Compound, Space group, Case, Functional, Remark, Result
amorphous Si₃N₄ bearing fluorine and NH in a rearranged geometry, -, "one impact of a neutral 35 eV Ar atom, incident along the surface normal, on a trajectory passing 1.77 Å from the H atom 0.7 Å above the top and 1.30 Å from the N atom at the top, substrate at 0 K, at the moment of maximum force on the projectile", DFT (r2SCAN), "not checked against measurements; one trajectory, not a mean; a learned potential made the glass", potential energy (relative to the slab at rest and the projectile far away) 15.92 eV
Sc on S's site in free-standing monolayer 2H-WS2, -, -, hybrid DFT (HSE06), -, most stable charge with Fermi level in mid gap 0.00 e; highest stable charge 1 e; lowest stable charge -1 e
amorphous In-Ga-Zn oxide (In:Ga:Zn = 1:3:6), -, "Zn atom (bonded to 4 O and 1 H; to 4 O without the defect; 1.72 Å from the defect) at interstitial H (charge -1; as H on metal; nearest metals Zn at 1.7 Å, Zn at 1.7 Å, Zn at 3.1 Å, Zn at 3.1 Å and Zn at 3.3 Å)", DFT (r2SCAN), such values missed their lab check; a learned potential made the glass; usually not the lowest form at this charge, quadrupole coupling C_Q of ⁶⁷Zn 12.3 MHz; field-gradient asymmetry η 0.70
5-coordinated surface site of GaF₃ (011̄2), -, "top Ga atom (originally bonded to 5 F) carrying 3 NH2 (the surface has 3 F fewer), periodic surface cell, 2.01 nm² in area", r²SCAN+rVV10, -, Bader charge of the Ga atom 1.91 e; total Bader charge of the ligands -1.30 e; outward displacement of the Ga atom 0.18 Å; length of the Ga atom's shortest bond to the surface 1.93 Å; number of the Ga atom's remaining bonds to the surface 2
HfZrO₄, Pc, "tungsten atom occupying a hafnium lattice site complexed with a nitrogen atom occupying an oxygen lattice site, polar orthorhombic phase, Hf and Zr in alternate (001) planes, charge -1, spin 1, on the O site with 2 Hf and 2 Zr at a mean 2.19 Å, about C1 symmetry", PBEsol on HSE06 geometries, -, net spin on all the Hf atoms 0.06 electrons; net spin on all the N atoms 0.08 electrons; net spin on all the O atoms 0.39 electrons; net spin on all the W atoms 1.33 electrons; net spin on all the Zr atoms 0.14 electrons
near-surface diffusion of O away from the bulk in Al/Ru-terminated RuAl(110), -, "from the preferred subsurface site in the top 2.15 Å to the preferred adsorption site, at 1.3 O atoms per nm²", rev-vdW-DF2 + harmonic transition-state theory, "not checked against measurements; almost no barrier, so only a formal rate", log10 of the rate constant in s⁻¹ (200 °C) 12.9; log10 of the rate constant in s⁻¹ (300 °C) 12.9; log10 of the rate constant in s⁻¹ (400 °C) 12.9
"one CH₄ molecule on a free-standing h-BN monolayer with a pore of four hexagons fused like pyrene (16 atoms removed), each of the 10 pore-edge atoms saturated by one H", -, "side-asymmetric relaxed defect, upper side defined by convention", r²SCAN+rVV10, r2SCAN+rVV10 missed its lab check on the few such cases measured, "adsorption energy (in its physisorption well on the way in from above, negative if bound) -0.181 eV"
Si-terminated hexagonal MoSi₂(101̄1) with one Mo atom 1.7 Å below the surface replaced by Ni, -, -, BEEF-vdW on rescaled rev-vdW-DF2 geometries, the same calculation in rev-vdW-DF2 missed its lab check on pure metals, "substitution energy (Ni taken from ferromagnetic solid Ni, Mo returned to solid Mo) 0.99 eV; segregation energy (from the like site 4.6 Å deep, negative if this site is favored) -0.68 eV"
Si₃N₄/Al₀.₂₅Ga₀.₇₅N (polar faces), -, N atom (bonded to 2 Al at 1.83 to 1.99 Å and 2 Ga at 1.90 to 1.91 Å; 4.6 Å from the defect's centre; 1.3 Å into the Al0.25Ga0.75N from the interface at the N face (000-1) of Al0.25Ga0.75N) at an N vacancy (charge +1; 5.8 Å into the Al0.25Ga0.75N from the interface at the N face (000-1) of Al0.25Ga0.75N) in a stack, hybrid DFT (HSE06), one small model of the interface, intrinsic-atomic-orbital (IAO) charge of N (ground state) -1.01 e
reaction Mo((CH3)3CN)2(N(CH3)2)2* + O* → Mo((CH3)3CN)2(CH3NCH2)(N(CH3)2)* + OH* on Mo(321) precovered with 7.8 O per nm², -, slab area 1.67 × 10⁻¹⁴ cm² per cell, rev-vdW-DF2, "this method missed its lab check on clean surfaces' barriers; the layer rearranges into a higher form than its reference, and a lower one may exist; it may split as it lands", activation barrier from the separately adsorbed reactants 1.90 eV
wurtzite AlN co-doped with Li (4.17% of cation sites) and Si (8.33% of cation sites), -, "zero stress, one Al₄₂Si₄Li₂N₄₈ SQS supercell, coherent switching path through the planar layered-hexagonal structure", DFT (r2SCAN), the same calculation in r2SCAN+rVV10 missed its lab check; real films switch at far lower fields, intrinsic coercive field from the path's steepest slope (forward) 32.6 MV/cm; intrinsic coercive field from the path's steepest slope (backward) 32.9 MV/cm
gas-phase protolysis Mo((CH3)3CN)2(N(CH3)2)2 + CH3OH → Mo((CH3)3CN)2(N(CH3)2)(CH3O) + HN(CH3)2, -, -, r²SCAN-D4//ωB97X-D3(BJ), the same calculation in ωB97M-V missed its lab check on transition metals' reaction enthalpies, reaction enthalpy at 298 K -29.9 kJ/mol